Computed values

[PET-OMAD-S (machine-learned potential)] rhombohedral PdTe [R-3m], neutral Te vacancy defect, Te-rich case, periodic cell with 28 atoms (remark: doubtful: it includes the strain energy of another functional's geometry): E_form = 1.62 eV
[HSE06] monoclinic As₃S₂TeY₆ [C2/m], neutral antisite Te on the As sublattice (site 1 of 2), 36-atom supercell, referenced to the pure elements (remark: doubtful: it includes the strain energy of another functional's geometry): E_form = 1.19 eV
[LDA] rhombohedral Br₆CsIn₂La [R3], neutral interstitial Cs, 30-atom supercell, referenced to the pure elements (remark: doubtful: it includes the strain energy of another functional's geometry): E_form = -0.59 eV
[HSE06] Ti2Ni3Cu [P-3m1], neutral Cu vacancy, 36-atom cell, from the pure elements (remark: doubtful: it includes the strain energy of another functional's geometry): E_form = 1.85 eV
[r2SCAN] MgAg3 [C2/m], neutral Ag vacancy (site 1 of 3), 32-atom cell, Ag-rich: E_form = 0.87 eV
[PBEsol] monoclinic C₅MoTiZr₃ [Cm], neutral interstitial O atom, 30-atom supercell, referenced to the pure elements: E_form = 0.58 eV
[PET-OMAD-S (machine-learned potential)] Pt9ZnIn2 [P4/mmm], neutral Pt vacancy (site 1 of 4), 24-atom cell, from the pure elements: E_form = 1.55 eV
[PBEsol] orthorhombic AlAsInP [I2₁2₁2₁], neutral Al vacancy defect, 32-atom supercell, referenced to the pure elements: E_form = 4.25 eV
[MS-PBEl] tetragonal Co₂NiPt [I4/mmm], neutral antisite Ni on the Pt sublattice, 36-atom supercell, referenced to the pure elements (remark: doubtful: it includes the strain energy of another functional's geometry): E_form = 0.58 eV
[r2SCAN] CdZn7Se2Te6 [Pmm2], neutral Zn vacancy (site 4 of 5), 32-atom cell, from the pure elements: E_form = 2.79 eV
[PBEsol] WZ AlAs, neutral interstitial Li atom, As-rich case, periodic cell with 48 atoms: E_form = 0.43 eV
[PET-MAD-S 1.6 (machine-learned potential)] hexagonal NNb [P-62m], neutral interstitial N, N-rich case, periodic cell with 36 atoms: E_form = 1.43 eV
[MS2] rhombohedral CaLaPTe [R3m], neutral antisite La on the Ca sublattice, 28-atom supercell, referenced to the pure elements (remark: doubtful: it includes the strain energy of another functional's geometry): E_form = -0.42 eV
[HSE06] B₂O₉S₂, neutral O vacancy defect (site 5 of 5) in a sheet, 52-atom supercell, referenced to the pure elements (remark: doubtful: it includes the strain energy of another functional's geometry): E_form = 1.84 eV
[HSE06] monoclinic Ge₃NbSiTi [C2], neutral Ge vacancy defect (next to 6 Ge, 2 Nb, 3 Si and 3 Ti), 36-atom supercell, referenced to the pure elements (remark: doubtful: it includes the strain energy of another functional's geometry): E_form = 1.53 eV
[HSE06] monoclinic ordered Ge₀.₇₅Si₀.₂₅C [Pm], neutral antisite C on the Ge sublattice (1-fold site), 32-atom supercell, referenced to the pure elements (remark: doubtful: it includes the strain energy of another functional's geometry): E_form = 1.15 eV